{"compound": "amorphous gallium-zinc oxide (2:1 Ga:Zn)", "system": "O atom (neighbours Ga at 1.84 Å (which has 4 O), Ga at 1.84 Å (3 O), Zn at 2.24 Å (6 O); 3.64 Å from the defect) at an O vacancy (charge +1; the missing O was bonded to 2 Ga and 1 Zn; nearest metals Zn at 1.9 Å, Ga at 2.1 Å, Ga at 2.3 Å, Ga at 3.5 Å and Zn at 3.8 Å)", "method": "HSE06 on r2SCAN geometries", "remark": "a learned potential made the glass; this form is never the stable one in HSE06", "s-channel spin population in the atom's projector augmented-wave sphere [electrons]": 0.003, "on-site p spin magnetisation within the PAW radius [electrons]": 0.057}
{"compound": "a shorted capacitor of polar (Pca21) HfO2 (001) between SrO-ended SrVO3(001) electrodes", "system": "8 cation planes thick, cubic perovskite SrVO3 strained to fit the film, abrupt single-domain model, polarization counted from cubic fluorite", "method": "r2SCAN+rVV10", "remark": "the same calculation in HSE06 missed its lab check; the electrode is strained by up to 7.2%; sensitive to spin", "Φn (P pointing away from the interface) [eV]": 2.04, "Φn (P pointing toward the interface) [eV]": 2.55, "Φp (P pointing away from the interface) [eV]": 2.99, "Schottky barrier for holes ΦBp (P toward the contact) [eV]": 2.48}
{"compound": "bare Cu(111) surface", "system": "reaction [C2H3O2]* + Hf(NMe2)4 → NMe2* + [C2H3O2]Hf(NMe2)3* (Hf(NMe2)4 = tetrakis(dimethylamido)hafnium) at a full inhibitor layer of acetic acid (bound by AcOH → C2H3O2* + ½ H2; 6.7 per nm²), 1.48 nm² slab cell, gas phase at 10 Pa", "method": "transition-state theory on optB88-vdW//r2SCAN+rVV10", "remark": "not checked against measurements; a lower path may exist; from a constrained structure, not a true saddle; the final products' energy is unknown; with estimated vibrations", "common logarithm of the net per-site reaction rate in s⁻¹ at 150 °C, competition from other reactions ignored": -29.9, "common logarithm of the net per-site reaction rate in s⁻¹ at 250 °C, competition from other reactions ignored": -25.2, "common logarithm of the net per-site reaction rate in s⁻¹ at 350 °C, competition from other reactions ignored": -22.0}
{"compound": "O3 on β-Si3N4(0001) with 6.0 F and 6.0 NH per nm²", "system": "0.67 intact molecules per nm²", "method": "rev-vdW-DF2//r2SCAN+rVV10", "remark": "not checked against measurements; the gap nearly closes, so it's sensitive to the cell and method", "energy of adsorption, negative when adsorption is favorable [eV]": -0.29}
{"compound": "Ir_3 on fully CH3-terminated Si(111) (one CH3 on each top Si atom)", "system": "unreacted adsorbed state", "method": "r2SCAN+rVV10", "remark": "this method missed its lab check; may include a change of the surface itself; rests on an intact structure that is metastable against reacting with the surface; the flat form may be barely stable, or a saddle", "energy of the heaped or upright form less the flat-lying form [eV]": -1.29}
{"compound": "aqueous [Cu(OH)3(H2O)]⁻", "system": "square planar, doublet", "method": "ωB97M-V/SMD//B3LYP-D4 with no outer waters", "min. Cu–O(hydroxo) Wiberg bond order (WBO)": 0.27, "largest Wiberg index between copper and any coordinated OH⁻": 0.30, "Cu–OH₂ bond order (Wiberg)": 0.12}
{"compound": "reaction Al(CH3CH(CH2)CH3)(iPr-amd)* → Al(CH3CH(CH2)CH3)* + iPr-amd* on Al/Ni-terminated NiAl(110)", "system": "iPr-amd: N,N'-diisopropylacetamidinate", "method": "optB88-vdW//rev-vdW-DF2", "remark": "the same calculation in rev-vdW-DF2 missed its lab check; the saddle has no imaginary mode on a rigid slab; DFT didn't follow the whole path", "activation energy (Ea) relative to the adsorbed reactant state [eV]": 0.92}
{"compound": "aluminum (Al)", "space_group": "Fm-3m, No. 225", "system": "N_i migration, path: the lowest for long-range travel", "method": "PBEsol", "remark": "a doubtful electronic state; this method missed its lab check", "activation energy for migration under hydrostatic strain, volume change -1.5% [eV]": 0.894, "activation energy for migration under hydrostatic strain, volume change +1.5% [eV]": 0.904, "Em at -2% biaxial (111) in-plane strain, most favourable orientation [eV]": 0.857, "Em at +2% biaxial (111) in-plane strain, most favourable orientation [eV]": 0.878, "activation energy for migration in the most favorable orientation, uniaxially stressed along [100] to -1% strain [eV]": 0.858, "activation energy for migration in the most favorable orientation, uniaxially stressed along [100] to +1% strain [eV]": 0.879}
{"compound": "Dy2O3", "space_group": "Ia-3", "system": "N on O's site", "method": "DD-RSH-CAM", "remark": "a further charge may be stable; this method missed its lab check", "highest stable defect charge state [e]": 3, "lowest thermodynamically stable charge state [e]": -1}
{"compound": "formation of a rearranged Mo(O)HCl⁺ ion via e⁻ + MoO2HCl → Mo(O)HCl⁺ + O + 2e⁻ in the gas phase", "method": "PBE0-D3(BJ)//ωB97X-D3(BJ)", "remark": "not checked against measurements", "thermochemical threshold Eth(0 K) [eV]": 14.48}
{"compound": "O_i in a-In-Ga-Zn-O (In:Ga:Zn = 3:2:1)", "system": "at a site where it rests at charge 0 as a peroxide ion, with O bonded to In at 2.14 Å, In at 2.14 Å, and O bonded to Zn at 1.96 Å, In at 2.24 Å, Zn at 2.30 Å, Fermi level at the conduction band minimum, against ½O2", "method": "HSE06 (relaxed in HSE06)", "remark": "a learned potential made the glass; not checked against measurements, and a related check on crystals missed; one site in one model", "formation energy at charge 0 [eV]": 1.21, "formation energy at charge -1 [eV]": 0.19, "formation energy at charge -2 [eV]": -0.98}
{"compound": "an isolated pair of neutral Al and Kr atoms", "system": "lowest electronic state found, positive if the Kr end is positive", "method": "scalar-relativistic r2SCAN", "electric dipole moment μ(r = 0.5 Å) [D]": 2.31, "electric dipole moment μ(r = 0.6 Å) [D]": 2.17, "electric dipole moment μ(r = 0.7 Å) [D]": 3.32, "electric dipole moment μ(r = 0.8 Å) [D]": 3.46, "electric dipole moment μ(r = 0.9 Å) [D]": 5.04, "electric dipole moment μ(r = 1 Å) [D]": 5.21}
{"compound": "an interstitial O2 molecule in amorphous In-Ga-Zn oxide (In:Ga:Zn = 5:1:3)", "system": "at a site beside a void where it rests at charge 0 as a triplet O2 molecule, with O bonded to no metal, and O bonded to no metal, Fermi level at the conduction band minimum, against O2 gas", "method": "DD-PBE0", "remark": "a learned potential made the glass; not checked against measurements, and a related check on crystals missed; without dispersion; one site in one model", "formation energy at charge 0 [eV]": 0.76, "formation energy at charge -1 [eV]": 0.33, "formation energy at charge -2 [eV]": 0.29}
{"compound": "baddeleyite-type hafnium oxide", "system": "La-for-Hf substitution next to interstitial H, spin magnetic moments of 1 and 0 μB in charge states +1 and 0, respectively, metastable in charge state 0", "method": "DD-r2SCAN", "mass-weighted atomic displacement between the relaxed +1 and 0 charge states [amu^½ Å]": 3.69, "peak atomic displacement for the +1/0 charge-state pair [angstrom]": 0.22}
{"compound": "molybdenum (Mo)", "space_group": "Im-3m, No. 229", "system": "substitutional Pd impurity", "method": "RPBE + defect scattering theory", "residual resistivity per atomic percent in the dilute limit [μΩ cm per at.%]": 6.86}
{"compound": "low-density a-InGaZnO4 model with ρ = 5.24 g·cm⁻³", "system": "In atom (bonded to 5 O; 3.40 Å from the defect) at an O vacancy holding one H (charge +1; as H on metal; the missing O was bonded to 2 In and 1 Ga; nearest metals Ga at 1.8 Å, In at 2.3 Å, In at 2.4 Å, Ga at 3.3 Å and In at 3.4 Å)", "method": "LAK on r2SCAN geometries", "remark": "such values missed their lab check, which had only other elements; a learned potential made the glass; the sign means little, as η is near 1", "¹¹⁵In quadrupolar coupling constant C_Q [MHz]": -151}
{"compound": "Ti(N(CH3)2)2Cl adsorbed on Si-terminated C49-TiSi2(021) (axes a < c < b)", "method": "optB88-vdW//rev-vdW-DF2", "remark": "the same calculation in rev-vdW-DF2 missed its lab check", "formation energy relative to Ti(s), CH4(g), NH3(g), HCl(g) and H2(g) [eV]": -0.77}
{"compound": "ZB gallium arsenide", "system": "interstitial N, in the q = -1 charge state", "method": "PBEsol", "remark": "from a small supercell, whose images affect the defect strongly; rough, as it relaxed to another structure than r2SCAN's; that move may be an artifact of one k-point; rough, as its distortion may be an artifact of one k-point", "smallest eigenvalue of the on-site force-constant matrix of N [eV/Å²]": 1.7, "intermediate principal value of the onsite force-constant tensor Φii of the nitrogen atom [eV/Å²]": 18.1, "on-site spring constant k_max of nitrogen in the direction of greatest stiffness [eV/Å²]": 27.2}
{"compound": "wurtzite Al0.83Sc0.17N doped with 4.17% Y on the cation sites", "system": "cell and ions relaxed to zero stress, single Al38Sc8Y2N48 SQS cell", "method": "HSE06", "vL along c at constant D [km/s]": 9.49}
{"compound": "gaseous Hf(NCO)2", "system": "name: bis(isocyanato)hafnium", "method": "PBE0-D3(BJ)//ωB97X-D3(BJ)", "remark": "not checked against measurements", "vertical ionisation energy (VIE) [eV]": 7.56, "adiabatic ionisation potential (AIP) [eV]": 6.94, "VEA [eV]": 1.13, "adiabatic EA [eV]": 1.25, "vertical detachment energy (VDE) of the anion [eV]": 1.57}
{"compound": "self-trapped holes (a peroxide at charge +2) in amorphous In-Ga-Zn oxide (In:Ga:Zn = 1:2:1)", "system": "on atoms within a few Å of an O site at the top of the valence band, originally bonded to Ga at 1.92 Å, Zn at 1.92 Å, Zn at 1.95 Å, In at 2.41 Å, Fermi level at the conduction band minimum, against the perfect film", "method": "r²SCAN", "remark": "a learned potential made the glass; not checked against measurements, and a related check on crystals missed; one site in one model", "formation energy at charge +2 [eV]": 2.32}
{"compound": "w-aluminum nitride", "system": "Cr_i migration, path: the lowest for long-range travel within one plane, charge 0", "method": "HSE06", "remark": "a change of spin could lower the barrier; the supercell may bias an open shell's anisotropy; not checked against measurements", "strain derivative of the migration barrier for biaxial strain in the (001) plane (tensile positive) [meV/%]": 35, "lowest (signed) strain coefficient of the migration energy among orientations, under uniaxial tension along [100] [meV/%]": -6, "maximum strain derivative of the migration barrier over orientations, uniaxial stress along [100] (tensile strain positive) [meV/%]": 48}
{"compound": "Co", "space_group": "P63/mmc", "system": "cleavage through a sheet of interstitial H in the (0001) plane, 19.12 H per nm² or 1 per primitive cell of the plane, neutral cell, cut between atomic planes 1.98 Å apart", "method": "PBEsol", "largest magnetic moment on any atom after rigid separation by 0.25 Å [Bohr magnetons]": 1.64, "largest magnetic moment on any atom after rigid separation by 0.45 Å [Bohr magnetons]": 1.64, "largest magnetic moment on any atom after rigid separation by 0.65 Å [Bohr magnetons]": 1.66, "largest magnetic moment on any atom after rigid separation by 0.9 Å [Bohr magnetons]": 1.70, "largest magnetic moment on any atom after rigid separation by 1.4 Å [Bohr magnetons]": 1.74, "largest magnetic moment on any atom after rigid separation by 2.2 Å [Bohr magnetons]": 1.76}
{"compound": "Al4C5Zr2", "space_group": "R-3m, No. 166", "system": "after r2SCAN structural relaxation", "method": "HSE06", "mean Fermi velocity vF [×10⁵ m/s]": 4.36}